Calculated properties

PBE predicts that orthorhombic TiVW2O10 (space group Pmm2) has a net magnetic moment μ of 0.05 μ_B/atom.
r2SCAN gives the (001) surface of VO2(B) (space group C2/m) (12.3 Å film) a net magnetic moment μ of 0.33 μ_B/atom.
PBEsol predicts that the (1 0 0) face of orthorhombic dicobalt carbide (space group Pnnm) (4.3 Å film) has a net magnetic moment μ of 0.48 μ_B/atom.
RPBE predicts that a thin (001)-oriented layer of manganese phosphide (about 9 Å thick, with B for the outermost P) has a net magnetic moment μ of 0.73 μ_B/atom.
LDA gives the (1 0 1) face of tetragonal Sr-122 (space group I4/mmm) (3.8 Å film) a net magnetic moment μ of 0.80 μ_B/atom.
revPBE predicts that the (1 1 1) face of L12 Fe3Pd (8.6 Å film) has a net magnetic moment μ of 2.20 μ_B/atom.
AM05 predicts that the (11-20) face of rhombohedral LiCrSSe (space group R3m) (5.4 Å film) has a net magnetic moment μ of 0.75 μ_B/atom.
PBE+rVV10L predicts that rhombohedral Co2TiSnO6 (space group R3) has a net magnetic moment μ of 0.60 μ_B/atom.
PBE predicts that orthorhombic Fe5Ni (space group Cmmm) has a net magnetic moment μ of 2.25 μ_B/atom.
PBE+U gives the (10-10) face of rhombohedral cobalt trifluoride (space group R-3c) (7.4 Å film) (remark: not the ground state) a net magnetic moment μ of 1.00 μ_B/atom.
LDA+U predicts that a two-dimensional structure of rhombohedral NiClI (space group R3m) (3 layers) has a net magnetic moment μ of 0.66 μ_B/atom.
WC gives monoclinic Fe3Co3PdPt2Ni3 (space group Pm) a net magnetic moment μ of 1.31 μ_B/atom.
PBEsol gives the (001) surface of NiFe (space group Pmma) (17.2 Å film) a net magnetic moment μ of 1.60 μ_B/atom.
r2SCAN predicts that monoclinic Fe2Ni (space group C2/m) has a net magnetic moment μ of 2.04 μ_B/atom.
In the lab, CoNi (Fm-3m) shows a saturation moment per atom of 1.2 μB (extrapolated to 0 K and infinite field, magnetic induction). PBEsol gives hexagonal CoNi (space group P-6m2) a net magnetic moment μ of 1.20 μ_B/atom.
LDA predicts that the (0 1 0) face of marcasite chromium diantimonide (10.1 Å film) has a net magnetic moment μ of 1.03 μ_B/atom.
PBE predicts that the (1 0 0) face of tetragonal CeRuPO (space group P4/nmm) (6.0 Å film) has a net magnetic moment μ of 0.14 μ_B/atom.
vdW-DF-cx gives the (0 1 0) face of orthorhombic CrTiHfN3 (space group Imm2) (8.6 Å film) a net magnetic moment μ of 0.39 μ_B/atom.
PBE predicts that the (1 1 0) face of tetragonal CoAg (space group P4/nmm) (7.7 Å film) has a net magnetic moment μ of 0.86 μ_B/atom.
MS2 gives trigonal VAsBr (space group P3m1) a net magnetic moment μ of 0.34 μ_B/atom.
r2SCAN predicts that the (10-10) face of chromium gallium carbide MAX phase (9.8 Å film) has a net magnetic moment μ of 0.81 μ_B/atom.
In experiments on CoFe (Pm-3m), the saturation moment per atom is 2.4 μB (nearly complete atomic order). optB86b-vdW gives orthorhombic CoFe (space group Cmmm) a net magnetic moment μ of 2.14 μ_B/atom.
PBEsol predicts that the (0 1 0) face of orthorhombic Cd2MnS3 (space group Imm2) (6.0 Å film) has a net magnetic moment μ of 0.83 μ_B/atom.
RPBE gives Heusler VCo2Si a net magnetic moment μ of 0.74 μ_B/atom.
LDA gives a (110) film of RhAl (about 8 Å thick, with Fe for the outermost Al) a net magnetic moment μ of 0.95 μ_B/atom.
PBEsol predicts that CoNiIn2 (space group P4/mmm) has a net magnetic moment μ of 0.18 μ_B/atom.
PBEsol gives the (1 0 0) face of monoclinic FeNi6 (space group C2/m) (8.2 Å film) a net magnetic moment μ of 0.97 μ_B/atom.
PBEsol predicts that hexagonal MnFeSb (space group P-62m) has a net magnetic moment μ of 1.50 μ_B/atom.
PBE gives the (1 1 1) face of cubic cobalt (space group Fm-3m) (6.1 Å film) a net magnetic moment μ of 1.73 μ_B/atom.
r2SCAN gives a thin (100)-oriented layer of ThPd2Si2 (about 10 Å thick, with Mn for the outermost Pd) a net magnetic moment μ of 0.57 μ_B/atom.
PBE predicts that the (1 1 0) face of orthorhombic Fe2PtPd (space group Pmmm) (6.5 Å film) has a net magnetic moment μ of 1.71 μ_B/atom.
HSE06 predicts that BaSrMnSnO6 (space group P3m1) has a net magnetic moment μ of 0.30 μ_B/atom.